Simulation summary

a-InGaZnO4 (low density, 4.75 g/cc), Ga atom (bonded to 4 O; 4.00 Å from the defect) at an O vacancy (charge 0; the missing O was bonded to 3 In; nearest metals In at 1.8 Å, In at 1.9 Å, In at 2.3 Å, Ga at 3.2 Å and Zn at 3.6 Å) by HSE06 on r²SCAN geometries (remark: such values missed their lab check; a learned potential made the glass) -> ⁷¹Ga quadrupolar coupling constant C_Q 11.7 MHz
pseudomorphic Au/W(100), 2 ML film by r²SCAN+rVV10 (remark: the slab's magnetism may be an artefact) -> work function Φ 4.81 eV, minimum interatomic distance between the first monolayer and substrate W 2.84 angstrom, Bader charge q per atom, first atomic layer -0.41 e, absolute Hirshfeld spin moment per atom of the top layer 0.00 μ_B, d-band center (ε_d) of the topmost layer relative to E_F -3.63 eV
rock-salt AlN doped with 33.3 at.% Sc (cation basis), no applied stress, one SQS realization with cell contents Al32Sc16N48 by r²SCAN+rVV10 -> average Bader charge per Al atom 2.52 e, average Bader charge per Sc atom 1.89 e, average Bader charge per N atom -2.31 e
a single Co adatom on Si(100)-(2×1), with one Cl on each dimer atom by rev-vdW-DF2 (remark: the same calculation in r2SCAN+rVV10 missed its lab check on metal adatoms; it lies within the top layers, so is no ordinary adatom; functionals disagree on its spin) -> E_ad, free-atom reference (negative for exothermic adsorption) -4.038 eV
nickel monoaluminide (NiAl) (space group Pm-3m), freestanding 4.05 nm (110) film, 20-atomic-layer film with current flowing along [001] at 300 K by r²SCAN (remark: not checked against measurements) -> ballistic Landauer conductance per width 48.1 G₀/nm, Sharvin conductance per unit cross section G_Sh/A 0.920 ×10¹⁵ S/m², (G_bal/A)/(G_bal/A)_bulk 0.932, σ/σ_bulk (same constant τ) 0.820
SiH2(CH3)2 + OH → SiH(CH3)2 + H2O (abstraction, gas phase) by ωB97M-V//ωB97X-D3(BJ) -> heat of reaction ΔH at 298 K -94.1 kJ/mol, Gibbs free energy of reaction at 100 °C and 1 bar -100.0 kJ/mol, Gibbs free energy of reaction at 200 °C and 1 bar -101.4 kJ/mol, Gibbs free energy of reaction at 300 °C and 1 bar -102.8 kJ/mol, Gibbs free energy of reaction at 400 °C and 1 bar -104.0 kJ/mol
α-PbO2-type (TiO2)_8 cell with Sc occupying 1 and Sb occupying 1 of the Ti positions, most stable configuration found, fully relaxed cell, C2 symmetry by HSE06 on r²SCAN+rVV10 geometries (remark: not checked against measurements; the α-PbO2-type cell's phonons weren't tested) -> theoretical energy band gap 3.96 eV
Sn-doped wurtzite Zn0.67Mg0.33O with Sn on 2.08% of cation sites and charge-compensating vacancies on 2.08% of cation sites, no applied stress, one SQS realization with cell contents Zn30Mg16SnO48 by r²SCAN (remark: not checked against measurements) -> unit-cell parameter a 3.269 angstrom, cell parameter c 5.127 angstrom
Ru(CH3C(O)CC(CH3)O)* on Al-terminated RuAl(100) by rev-vdW-DF2 -> Ru-C bond length of the adsorbed species 2.16 angstrom
Ta4N5 (space group I4/m), Si impurity, chemical-potential range limited by precipitation of the pure elements or by vacancies forming spontaneously, without other compounds as competing phases by optB86b-vdW on r²SCAN geometries (remark: not checked against measurements) -> equilibrium interstitial diffusion activation energy Q in the Ta-rich limit, measured from its lowest-energy site 4.61 eV, equilibrium interstitial diffusion activation energy Q in the N-rich limit, measured from its lowest-energy site 6.82 eV
amorphous SiO2 surface with an OH density of 4.1 nm⁻², reaction O-H* + Ru(tmm)(CO)3 → O-Ru(CO)3(tmm·H)* (Ru(tmm)(CO)3 = tricarbonyl(trimethylenemethane)ruthenium) at a full inhibitor layer of butyl(dimethylamino)dimethylsilane (bound by SiMe2(nBu)(NMe2) + H* → SiC6H15* + C2H7N; 2.1 per nm²), less one molecule per cell,, 1.45 nm² periodic slab model by r²SCAN+rVV10 (remark: not checked against measurements; one patch of a glass that a learned potential made; the slab has a lower form) -> energy change of reaction from isolated reactants to adsorbed products -0.64 eV
the reaction SiHI3* → SiHI2* + I* on Si-terminated Mo3Si(110) by harmonic transition-state theory on rev-vdW-DF2 (remark: this method missed its lab check on barriers; it probably has a faster way to split) -> log10 k_fwd (s⁻¹) at 200 °C 8.6, log10 k_fwd (s⁻¹) at 300 °C 9.3, log10 k_fwd (s⁻¹) at 400 °C 9.7, log10 of the reverse rate coefficient in s⁻¹ per surface site at 300 °C, for unit coverages of the reacting species 5.1, common logarithm of the reaction probability per molecule striking the surface from the gas at 300 °C 0.0